DFT results

crystal & space group & method & remark & net magnetic moment μ [μB per atom] \\
\hline
LaW2Al4 & I4/mmm & r²SCAN & - & 0.00 \\
cubic Li$_2$CuSb & F$\bar{4}$3m & r2SCAN+rVV10 & - & 0.00 \\
tetragonal ScHf$_2$ZrN$_4$ & P4/mmm & r²SCAN & - & 0.00 \\
2H-molybdenum ditelluride & P6$_3$/mmc & vdW-DF3-opt2 & - & 0.00 \\
trigonal Ca$_3$YMg$_2$C$_6$P$_4$ & P3m1 & r²SCAN & - & 0.00 \\
tetragonal TaW$_3$ & P4/mmm & PBEsol & - & 0.00 \\
LiCdSb & F-43m & r2SCAN+rVV10 & - & 0.00 \\
tetragonal ScMn & P4/mmm & r²SCAN & the magnetic order is undecided & 0.00 \\
monoclinic NaBa$_2$La$_2$AsS$_4$ & C2/m & r²SCAN & - & 0.00 \\
monoclinic AlSnF$_5$ & C2/m & r²SCAN & - & 0.00 \\
monoclinic Ti$_3$Nb$_3$W$_2$O$_{16}$ & C2 & optB86b-vdW & - & 0.00 \\
CsNdW2O8 & C2/c & r²SCAN & 4f moments left out & 0.00 \\
orthorhombic SrNb$_2$O$_4$ & Pbcm & r2SCANh & - & 0.00 \\
Zn3Be2S5 & P21 & HSE06 & - & 0.00 \\
triclinic RhBi$_2$ & P$\bar{1}$ & r2SCAN+D4 & - & 0.00 \\
HfSnO4 & P21/c & r²SCAN & - & 0.00 \\